Calculated properties

1. V2SnHf2S10 [P-3m1]: rVV10 calculated electronic band gap 0.00 eV
2. AlHf2 [Cmcm]: DFT (r2SCAN) formation energy per atom -0.26 eV atom⁻¹
3. TlRb2Br3 [Immm]: PET-OMat-S (machine-learned potential) cell volume per atom 41.6 Å3/atom
4. SnPb3Se4 [R-3m]: hybrid DFT (HSE06) calculated electronic band gap 0.49 eV